Simulation summary

[HSE06] Co2TiSnO6 [#146]: maximum local spin moment = 2.635 μB
[r²SCAN] YRh2Ge2 [#139]: electronic density of states near the Fermi level (within about 0.2 eV) = 0.457 states/eV per atom
[revPBE] hcp Ag, (10-10) face, 9.9-Å-thick slab (remark: doubtful): electronic density of states near the Fermi level (within about 0.2 eV) = 0.245 states/eV per atom
[LDA] SnGeS4 [I41/a], sheet, 1 layer: cleaving energy = 0.2 J m-2